Simulation summary

[GGA-PBEsol] orthorhombic CdPbSn [Fmmm]: formation energy = 0.05 eV/atom
[HSEsol] tetragonal Ba2ZrPbO6 [P4/mmm]: computed smallest direct gap = 1.714 eV